Simulation summary

With rev-vdW-DF2, we obtain for Ag in place of one Al atom 2.2 Å below the Al/Ir-terminated IrAl(110) surface (remark: this method missed its lab check on pure metals) a substitution energy E_sub (Ag on the Al site, elemental solid reference states) of 3.59 eV and an energy of segregation from the corresponding site 4.4 Å deep to this site (negative if favorable) of 0.26 eV. With BEEF-vdW on rescaled rev-vdW-DF2 geometries, we obtain for Mn_Ir in the outermost atomic layer of Ir(100) (remark: the same calculation in rev-vdW-DF2 missed its lab check on pure metals; the real surface reconstructs, unlike this one) a substitution energy E_sub (references: gas-phase Mn atom, bulk solid Ir) of -4.07 eV and an energy of segregation from the corresponding site 3.8 Å deep to this site (negative if favorable) of -0.22 eV.